Computed values

r2SCAN gives Ba3Cu8KS8 (space group No. 6) a shear modulus of 29 GPa and a Young's modulus of 74 GPa.

r2SCAN predicts that Hf12N9Zn8 (space group No. 147) has a net moment of 0.00 μB/atom.

r2SCAN+rVV10 predicts that the (01-11) surface of Al(PO3NH3)(SO4) (space group P3) (remark: may be polar) has a surface energy of 1.81 J/m2.

r2SCAN predicts that Al2LiMg2NbO12Si2 (space group No. 4) has a shear modulus of 53 GPa and a Young's modulus of 124 GPa.

r2SCAN gives the (0001) surface of YRh2 (space group P63/mmc) a surface energy of 1.87 J/m2.

r2SCAN gives the (110) face of half-Heusler MnNiSb (space group No. 216) a work function of 4.54 eV.

r2SCAN+rVV10 gives Ag16Cd7Se24Si8TcTe8 (space group No. 8) a volume of 26.3 Å³/atom.

r2SCAN+U predicts that Li2Ni23O24 (space group No. 166) has a largest atomic moment of 1.67 μB, a magnetisation of 0.05 T and a lead of parallel spins over the best other order of -104 meV per magnetic atom.